First-principles data

| crystal | case | theory | remark | initial-state Zn 1s binding-energy shift (relative to its element's mean in the defect-free film) [eV] | initial-state Zn 1s binding-energy shift (relative to the same atom without the defect) [eV] |
|---|---|---|---|---|---|
| a-InGaZnO4 (low density, 5.53 g/cc) | Zn atom (bonded to 5 O; 3.82 Å from the defect) at an O vacancy (charge 0; the missing O was bonded to 2 In and 1 Ga; nearest metals In at 1.5 Å, Ga at 1.7 Å, In at 2.5 Å, Zn at 3.2 Å and In at 3.5 Å) | r²SCAN | not checked against measurements; a learned potential made the glass; with the core hole its sign may differ | -0.20 | -0.02 |
| amorphous In-Ga-Zn-O (In:Ga:Zn = 1:1:4) | Zn atom (bonded to 4 O; 3.81 Å from the defect) at interstitial H (charge -1; as H on metal; nearest metals Ga at 1.6 Å, In at 2.2 Å, Zn at 2.5 Å, In at 3.4 Å and Ga at 3.5 Å) | r²SCAN | not checked against measurements; a learned potential made the glass; usually not the lowest form at this charge; includes a lasting rearrangement of the glass; without the cell's charged background, about 0.2 eV higher per unit of positive charge; with the core hole its sign may differ | -0.20 | -0.04 |
| a-In-Zn-O (cation ratio In:Zn = 1:3) | Zn atom (bonded to 4 O; 2.39 Å from the defect) at interstitial H (charge -1; as a hydroxyl; nearest metals Zn at 2.3 Å, Zn at 2.3 Å, Zn at 2.4 Å, Zn at 2.5 Å and Zn at 2.7 Å) | r²SCAN | not checked against measurements; a learned potential made the glass; it may ionize in a larger cell; metals trap two of the electrons, and in HSE06 such forms are almost never as stable as charge +1; includes a lasting rearrangement of the glass; without the cell's charged background, about 0.2 eV higher per unit of positive charge; with the core hole its sign may differ | -0.56 | -0.20 |
| amorphous In-Ga-Zn-O (In:Ga:Zn = 3:1:2) | Zn atom (bonded to 4 O; 3.67 Å from the defect) at an O vacancy holding one H (charge +1; as H on metal; the missing O was bonded to 3 In; nearest metals In at 2.1 Å, In at 2.2 Å, In at 2.6 Å, Zn at 3.3 Å and Zn at 3.5 Å) | r²SCAN | not checked against measurements; a learned potential made the glass; without the cell's charged background, about 0.2 eV higher per unit of positive charge; with the core hole its sign may differ | -0.45 | -0.10 |